First-principles data

Task: estimate the ωB97M-V//ωB97X-D3(BJ) result for the gas-phase dissociation MgCp(vinyl) → MgCp + C2H3 (remark: not checked against measurements).
Answer: bond dissociation energy at 0 K 3.19 eV

Task: estimate the RPBE ΔSCF on r2SCAN+rVV10 geometries result for a surface Rh atom (bonded to H and 9 Rh, and to Cl of the adsorbate; 0.1 Å above the adsorbate-free surface's top heavy atom) beside the adsorbed product of the step SiH2Cl* → SiH2* + Cl* (earlier: SiH2Cl2 dissociates at its bond to Cl) on clean Rh(111) surface (adsorbed at a surface density of 1.01 × 10¹⁴ per cm²) (remark: its lab check passed, but had no case like this; the product may have lower forms).
Answer: core-level Rh 3d5/2 binding energy (from the Fermi level, calibrated to one measured line) 306.87 eV and core-level Rh 3d5/2 binding-energy shift (relative to the substrate's own line) -0.35 eV

Task: estimate the r2SCAN meta-GGA result for Sn incorporated on the In sublattice paired with a vacant P site in InP (net charge +2 e).
Answer: Bader charge of P (mean over 3 atoms 3.2 Å from the defect's centre) -0.83 e, Bader charge of In (mean over 3 atoms 3.4 Å from the defect's centre) 0.75 e, Bader charge of P (mean over 2 atoms 4.3 Å from the defect's centre) -0.80 e, Bader charge of In (mean over 6 atoms 4.4 Å from the defect's centre) 0.83 e and Bader charge of P (mean over 3 atoms 5.1 Å from the defect's centre) -0.80 e

Q: What does PBEsol on r2SCAN geometries give for solute Re atoms in CTa2 in P-3m1, #164 (chemical-potential range limited by precipitation of the pure elements or by vacancies forming spontaneously, without other compounds as competing phases) (remark: the same calculation in r2SCAN missed its lab check; this route is in doubt)?
A: The equilibrium activation energy of diffusion by Ta vacancies, from its most stable site (Ta-rich) is 9.57 eV and the equilibrium activation energy of diffusion by Ta vacancies, from its most stable site (C-rich) is 8.57 eV.

Task: estimate the r2SCAN+rVV10//rev-vdW-DF2 result for cyclo[CH(SiH3)CHCHCHCH] adsorbed on Ni/Si-terminated NiSi(010) (axes b < a < c) (remark: the same calculation in rev-vdW-DF2 missed its lab check on binding energies).
Answer: harmonic free energy of adsorption at 10 Pa (200 °C) -1.65 eV, harmonic free energy of adsorption at 10 Pa (300 °C) -1.32 eV and harmonic free energy of adsorption at 10 Pa (400 °C) -1.00 eV

Task: estimate the rev-vdW-DF2 on r2SCAN+rVV10 geometries result for the reaction Si-O + CH3OH → Si-OCH3 + H-O of one molecule with one Si-O bond in amorphous SiOCN network in which 11% of the atoms are hydrogen (simulation cell Si40O40N18C10H14) (at one 1.68 Å bond picked for a low product, with the attacked Si bonded to 2 O, 1 N and 1 C, and the leaving O to 2 Si at an angle of 153° to the bond) (remark: not checked against measurements; the glass is a bond-switching model).
Answer: energy of the molecule beside the bond before it reacts (relative to the free gas and the empty glass) -0.72 eV

Q: What does r2SCAN meta-GGA give for Zn2SnO4 (P4122):Mo_Zn 6.25%, 1.5×10²¹ cm⁻³ (ordered neutral dopants, site CN = 6 (O neighbors), undoped-host lattice (r2SCAN), w/o SOC) (remark: not checked against measurements)?
A: The shift of the valence band edge on doping (aligned at the host's cores) is -0.093 eV, the spectral weight kept by the valence band edge is 84 %, the share of the valence band edge on Mo is 0.4 %, the spin splitting of the valence band edge (minority minus majority) is 0.022 eV, the shift of the conduction band edge on doping (aligned at the host's cores) is -0.002 eV and the spectral weight kept by the conduction band edge is 92 %.

Q: What does r2SCAN meta-GGA give for an In atom (bonded to 5 O; 3.90 Å from the defect) at an O vacancy holding one H (charge +1; as H on metal; the missing O was bonded to 3 In and 2 Zn; nearest metals Zn at 1.9 Å, In at 2.1 Å, In at 2.5 Å, In at 2.7 Å and Zn at 2.7 Å) in amorphous In-Zn oxide (In:Zn = 1:2) (remark: such values missed their lab check, which had only other elements; a learned potential made the glass)?
A: The quadrupole coupling C_Q of ¹¹⁵In is 147 MHz and the field-gradient asymmetry η is 0.62.

Task: estimate the HSE06 on r2SCAN geometries result for an O atom (bonded to 2 Ga and 1 Zn; 3.81 Å from the defect) at interstitial H (charge +1; as a hydroxyl; nearest metals Ga at 2.4 Å, Zn at 2.6 Å, Zn at 2.6 Å, Ga at 2.8 Å and Zn at 3.1 Å) in amorphous In-Ga-Zn oxide (In:Ga:Zn = 1:3:6) (remark: such values missed their lab check; a learned potential made the glass).
Answer: quadrupole coupling C_Q of ¹⁷O 4.38 MHz

Q: What does r2SCAN meta-GGA give for polar orthorhombic (Pca21) Hf0.5Zr0.5O2 with Al on 3.12% of the cation sites and P on 3.12% of the cation sites (cell relaxed to zero stress, single Hf15Zr15AlPO64 SQS, all units switched together through Pbcm, oxygen penetrating the cation planes) (remark: the same calculation in r2SCAN+rVV10 missed its lab check; real films switch at far lower fields)?
A: The intrinsic coercive field from the path's steepest slope (forward) is 29.5 MV/cm and the intrinsic coercive field from the path's steepest slope (backward) is 27.5 MV/cm.

Task: estimate the r2SCAN ΔSCF result for an In atom (with a share of the trapped electrons; neighbours O at 2.09, 2.22, 2.28 and 2.32 Å; nearest metal In at 2.69 Å; 5.01 Å from the defect) at interstitial H (charge -1; as a hydroxyl; nearest metals Ga at 2.4 Å, Ga at 2.6 Å, In at 2.7 Å, Ga at 2.9 Å and In at 2.9 Å) in a-In-Ga-O (cation ratio In:Ga = 1:2) (remark: not checked against measurements; a learned potential made the glass; metals trap two of the electrons, and in HSE06 such forms are almost never as stable as charge +1; includes a lasting rearrangement of the glass; without the cell's charged background, about 0.2 eV higher per unit of positive charge).
Answer: core-level In 3d binding-energy shift (relative to its element's mean in the defect-free film) -0.31 eV

Task: estimate the DFT (PBEsol) result for the band of the bend of SH bonded to Ge and Hf (the lower in wavenumber of 2 such; one mode per cell) at the reacting site after the step S-H* + HfCl4 → S-HfCl3* + HCl on Ge(100)-(2×1), with one SH and one H on each dimer, and every SH on the same side of the row (1.3 nm² cell) (remark: not checked against measurements; the product may have lower forms; rough, from few k-points).
Answer: infrared intensity (per cell, summed over both in-plane directions) 72 km/mol

Task: estimate the r2SCAN meta-GGA result for Ir incorporated on the Al sublattice in AlN2Ti in I4_1/amd, #141 (ordered phase of the alloy) (remark: not checked against measurements).
Answer: solution energy (against bulk Ir and bulk Al) 5.05 eV

Q: What does ωB97X-D3(BJ) give for gas-phase ligand exchange between WH3(O)F and BH3 to form WH4(O) and BH2F?
A: The W-H distance (new bond in the first product) is 1.78 Å, the W-H Mayer bond order (new bond in the first product) is 0.95, the Hirshfeld charge on the W in the first product is 0.59 e, the B-F distance (new bond in the second product) is 1.32 Å, the B-F Mayer bond order (new bond in the second product) is 1.21 and the Hirshfeld charge on the B in the second product is 0.26 e.

Q: What does ωB97X-D3(BJ) give for the reactant complex of the gas-phase ligand exchange GeCl(CH3)3 + Al(CH3)3 → Ge(CH3)4 + Al(CH3)2Cl (singlet)?
A: The Ge-Cl distance (bond that the reaction breaks) is 2.23 Å, the Ge-Cl Mayer bond order (bond that the reaction breaks) is 0.78, the Al-C distance (bond that the reaction breaks) is 1.97 Å, the Al-C Mayer bond order (bond that the reaction breaks) is 1.02, the Ge-C distance (bond that the reaction forms) is 3.91 Å and the Ge-C Mayer bond order (bond that the reaction forms) is 0.00.

Task: estimate the rev-vdW-DF2//r2SCAN+rVV10 result for the removal of one surface atom as SiF4(g) on initially bare 4H-SiC(11-20) after adsorption of 14.9 HF per nm² (1.07 nm² surface cell) (remark: not checked against measurements; a rebuilt layer, which a real surface needn't reach; an upper bound).
Answer: removal energy (at the easiest site found, with any ligands taken from the surface) 2.95 eV

Q: What does r2SCAN on HSE06 geometries give for Ga incorporated on the Al sublattice paired with O incorporated on the N sublattice in AlN (charge state 0, total spin 1/2, point group approx. Cs) (remark: this charge is never the stable one)?
A: The net spin on all the Al atoms is 0.14 electrons, the net spin on all the Ga atoms is 0.39 electrons, the net spin on all the N atoms is 0.32 electrons and the net spin on all the O atoms is 0.15 electrons.

Q: What does r2SCAN+rVV10 give for the reaction HCl(g) → Cl(surface) + 1/2 H2(g) on Au(100) + 8.9 Cl/nm² (adsorbed on the bare surface) (1.34 nm² surface cell) (remark: this method missed its lab check; a rebuilt layer, which a real surface needn't reach)?
A: The mean reaction energy (from zero up to this coverage) is -0.21 eV.

Task: estimate the r2SCAN+rVV10//rev-vdW-DF2 result for CCHCH2CHCCH2CH2CO(ads) → CCHCH2CHCCHCH2CO(ads) + H(ads) on the Pt(111) surface (remark: not checked against measurements).
Answer: reaction energy (each species adsorbed separately) -0.12 eV

Q: What does r2SCAN meta-GGA give for C incorporated on the O sublattice paired with Zn incorporated on the Al sublattice in sapphire (Al2O3) (net charge +1 e) (remark: such values missed their lab check, which had only other elements)?
A: The initial-state Al 2p binding-energy shift from the perfect crystal (one atom 2.1 Å from the defect's centre) is 0.35 eV, the initial-state Al 2p binding-energy shift from the perfect crystal (one atom 2.3 Å from the defect's centre) is -0.03 eV, the initial-state Al 2p binding-energy shift from the perfect crystal (one atom 2.8 Å from the defect's centre) is 0.62 eV, the initial-state Al 2p binding-energy shift from the perfect crystal (one atom 3.2 Å from the defect's centre) is 0.52 eV and the initial-state Al 2p binding-energy shift from the perfect crystal (one atom 4.8 Å from the defect's centre) is 0.63 eV.

Task: estimate the DD-PBE0 result for O vacancy in amorphous In–Ga–Mg–O with a cation ratio In:Ga:Mg of 1:1:1 (site average, EF at the conduction-band edge, referenced to ½O2) (remark: a learned potential made the glass; not checked against measurements; at some sites another trap is over 1 eV lower).
Answer: formation energy (charge 0) 3.77 eV

Q: What does r2SCAN+rVV10 give for the band of the O-H stretch of hydrogen-bonded OH bonded to two Hf (the lower in wavenumber of 2 such; one mode per cell) at the reacting site before the step O-H* + O-MoO2Cl* → (O)2MoO2* + HCl (earlier: MoO2Cl2 binds at O-H and loses Cl as HCl) on hydroxylated monoclinic HfO2(-111), with 2.3 terminal OH and 2.3 bridging OH per nm² (1.3 nm² cell) (remark: such values missed their lab check in r2SCAN+rVV10; other bonds also changed, which the equation doesn't show)?
A: The harmonic wavenumber is 3250 cm-1 and the harmonic wavenumber with D in place of H is 2369 cm-1.

Q: What does r2SCAN on HSE06 geometries give for La incorporated on the Zr sublattice paired with La incorporated on the Zr sublattice in ordered Hf0.5Zr0.5O2 in Pc, #7 (polar orthorhombic phase, Hf and Zr in alternate (001) planes, charge -1, spin 1/2, about C1 symmetry, nucleus: Hf with 7 O at 2.00 to 2.36 Å, 2.08 Å from the atom with the most spin) (remark: this charge is never the stable one; the isotropic part lacks core polarization)?
A: The isotropic ¹⁷⁷Hf hyperfine coupling a is -19.8 MHz and the axial ¹⁷⁷Hf hyperfine coupling b (A∥ = a + 2b) is -0.82 MHz.

Task: estimate the harmonic transition-state theory on RPBE//rev-vdW-DF2 result for the reaction Ir(MeCp)(cod)* → Ir(cyclo[CCH2CH2CHCHCH2CH2CH])(MeCp)* + H* on Ir(111) precovered with 3.7 NH per nm² (1.61 nm² cell, cod: 1,5-cyclooctadiene) (remark: the layer has a lower arrangement that the search missed; the search may have missed a lower arrangement of the layer; may be too fast, as any rise to the separated fragments isn't counted; the reactant is unbound in this method, so this means little).
Answer: log10 of the forward rate constant in s⁻¹ (200 °C) -3.4, log10 of the forward rate constant in s⁻¹ (300 °C) -0.6 and log10 of the forward rate constant in s⁻¹ (400 °C) 1.4

Task: estimate the r2SCAN+rVV10 result for the band of the rock of CH2 bonded to C and N (mixed with the rock of CH3 bonded to C; the higher in wavenumber of 2 such; one mode per cell) at the reacting site before the step O-SiH2(NEt2)* + H2O → O-SiH2(OH)* + HNEt2 (earlier: SiH2(NEt2)2 binds at O-H and loses NEt2 as HNEt2) on OH-terminated amorphous InGaZnO4 (6.9 OH nm⁻²) (cell area 1.2 nm²) (remark: one small patch, and a learned potential made the glass).
Answer: share of the named motion in the band 37 %

Q: What does detailed balance with unit sticking on rev-vdW-DF2 give for the CH3C(CH2)CH3 adsorbate on Ni(111) (remark: this method missed its lab check on binding energies)?
A: The log10 of the desorption rate constant in s⁻¹ (200 °C) is 5.8, the log10 of the desorption rate constant in s⁻¹ (300 °C) is 7.8 and the log10 of the desorption rate constant in s⁻¹ (400 °C) is 9.2.

Q: What does r2SCAN meta-GGA give for an O atom (of a hydroxyl; neighbours In at 2.20 Å (which has 6 O), In at 2.21 Å (5 O); H at 1.002 Å; 1.0 Å from the defect) at interstitial H (charge +1; as a hydroxyl; nearest metals In at 2.4 Å, In at 2.6 Å, Ga at 3.0 Å, In at 3.1 Å and In at 3.3 Å) in amorphous 3:2:1 indium-gallium-zinc oxide (remark: such values missed their lab check; a learned potential made the glass)?
A: The quadrupole coupling C_Q of ¹⁷O is 4.88 MHz and the field-gradient asymmetry η is 0.60.

Task: estimate the r2SCAN on r2SCAN+rVV10 geometries result for a surface Si atom (bonded to 3 Co and Si, and to Ni of the adsorbate; 0.1 Å above the adsorbate-free surface's top heavy atom) beside intact adsorbed NiCp2 on pristine CoSi2(111) terminated by a complete Si–Co–Si triple layer (adsorbed at a surface density of 0.91 × 10¹⁴ per cm²) (remark: partly dissociated, with a bond stretched by over 18%).
Answer: Bader charge of Si (ground state) 0.58 e and Bader charge of Si (with the core hole, counting its charge) -0.37 e

Q: What does HSE06 on r2SCAN geometries give for a Ga atom (bonded to 4 O at 1.82 to 1.88 Å) (the lower in coupling of 2 such) in amorphous 1:4:1 indium-gallium-zinc oxide (defect-free, melt-quenched sample 7) (remark: such values missed their lab check; a learned potential made the glass; the sign means little, as η is near 1)?
A: The quadrupole coupling C_Q of ⁷¹Ga is 15.1 MHz.

Task: estimate the RPBE//rev-vdW-DF2 result for Si2Cl6/Mo3Si(110) (Si-terminated, Si precoverage 8.9 nm⁻²) (surface cell area 1.35 nm²) (remark: the same calculation in rev-vdW-DF2 missed its lab check on clean surfaces).
Answer: adsorption energy (negative if bound) 0.42 eV

Task: estimate the LAK on r2SCAN geometries result for an O vacancy holding one H (charge 0; as H on metal; the missing O was bonded to 3 Ga; nearest metals Ga at 2.2 Å, Ga at 2.3 Å, Ga at 2.4 Å, Ga at 2.7 Å and Zn at 3.0 Å) in amorphous Ga-Zn oxide (Ga:Zn = 2:1) (remark: not checked against measurements; a learned potential made the glass; this form is never the stable one in HSE06).
Answer: standard deviation of the whole ESR pattern from In, Ga and H hyperfine splittings 123.0 mT, standard deviation of the whole ESR pattern from In, Ga and H hyperfine splittings (without the nucleus that adds most) 1.3 mT and participation ratio of the spin (as a share of a cell of about 170 atoms) 0.029

Task: estimate the G0W0@ωB97X-D3(BJ)//ωB97X-D3(BJ) result for gaseous Mg(thd) (name: (2,2,6,6-tetramethyl-3,5-heptanedionato)magnesium) (remark: not checked against measurements).
Answer: binding energy of occupied level 7 (counted from the highest, with levels of like energy grouped) 12.7 eV, binding energy of occupied level 8 (counted from the highest, with levels of like energy grouped) 13.2 eV, binding energy of occupied level 9 (counted from the highest, with levels of like energy grouped) 13.3 eV, binding energy of occupied level 10 (counted from the highest, with levels of like energy grouped) 13.7 eV, binding energy of occupied level 11 (counted from the highest, with levels of like energy grouped) 14.1 eV and binding energy of occupied level 12 (counted from the highest, with levels of like energy grouped) 14.4 eV